Simulation summary

According to r2SCAN, LiHg2 [P6/mmm, #191] has a calculated density of 10.56 g/cm^3, a cohesive energy of 1.08 eV/atom and a density of states at the Fermi level of 0.302 per eV per atom.
According to r2SCAN, ScIrTe [F-43m] has an average volume per atom of 21 Å^3/atom.
According to anisotropic Eliashberg theory in PBEsol, rock salt ZrAs has a superconducting transition temperature from anisotropic Eliashberg theory of 6.1 K.
At the r2SCAN level, CaIrGe2 [Immm, #71] shows a net magnetization of 0.0 μB/atom.
At the r2SCAN level, SrCaGaSbO6 [R3] shows an average volume per atom of 12 Å^3/atom.
At the r²SCAN+D4 level, WS4 [Cm, #8] shows a formation energy of -0.5 eV/atom.
At the HSE06 level, RbInSi2S6 [P1] shows a computed min. direct gap of 4.14 eV.
According to r2SCAN, LaW3O9 [P-3m1, #164] has an average volume per atom of 13 Å^3/atom.
At the r2SCAN level, kesterite-type Cu2ZnSiSe4 shows a net magnetization of 0.0 μB/atom.
According to HSE06+D3, Cd(NO3)Br [Pc] has a formation energy of -0.6 eV/atom.
In the lab, Tc2Al (I4/mmm) shows a density of 8.895 g/cm³ (X-ray). At the r2SCAN level, Tc2Al [I4/mmm] shows a calculated density of 8.87 g/cm^3, a formation energy with respect to competing phases of -112 meV per atom, a cohesive energy of 5.83 eV/atom and a density of states at the Fermi level of 0.57 per eV per atom.
According to r2SCAN, LiHCl2 [P-421m] has a calculated density of 1.71 g/cm^3 and a cohesive energy of 2.92 eV/atom.
At the HSE06 level, Ba2LuBiO6 [R-3] shows a formation energy of -2.5 eV/atom.
According to HSE06+D3, double perovskite Ba2ScNbO6 [Fm-3m] has an average volume per atom of 14 Å^3/atom.
As measured, Cs3Sb2I9 (phase not stated) has a band gap of 1.95 eV. At the HSE06 level, Cs3Sb2I9 [R3m, #160] shows a computed E_gap of 2.1 eV.
At the r2SCAN level, Nb4CrGe3 [I4/mcm, #140] shows an average volume per atom of 16 Å^3/atom.
At the rev-vdW-DF2 level, HfCl [R-3m] shows a formation energy of -1.4 eV/atom.
At the isotropic Eliashberg theory in PBEsol level, Ti4In2CN [P-3m1, #164] shows a superconducting critical temperature Tc from the isotropic Eliashberg equations of 0.0 K.
According to r²SCAN+rVV10, Ca(IO3)2 [P21/c] has an average volume per atom of 15 Å^3/atom.
According to r2SCAN, Na5TaO5 [C2/c, #15] has an average volume per atom of 14 Å^3/atom.
When BaIF (P4/nmm) is measured, the density is 5.45 g/cm³ (Eu-doped). According to HSE06, matlockite-type BaIF [P4/nmm] has a computed min. direct gap of 5.06 eV, a calculated density of 5.27 g/cm^3 and a formation energy with respect to competing phases of -40 meV per atom.
At the HSE06+D3 level, NaTlSe2 [I4/mcm, #140] shows an average volume per atom of 24 Å^3/atom.
At the r2SCAN level, LaYSn6 [Fm-3m] shows an average volume per atom of 27 Å^3/atom.
According to r2SCAN, ZnSe2S [Ama2, #40] has a total (electronic + ionic) dielectric constant of 10.